First-principles data

formula  space group  system  theory  result
NaCl-type scandium monosulphide  -  -  PBEsol  density of states N(E) averaged over approximately E_F ± 0.2 eV 0.506 states/eV per atom; Fermi velocity averaged over the Fermi surface 7.550 10⁵ m/s
Sn1 Te4 Ti1  P2/m  under 4 GPa pressure  PBE+D3(BJ)  density of states N(E) averaged over approximately E_F ± 0.2 eV 0.525 states/eV per atom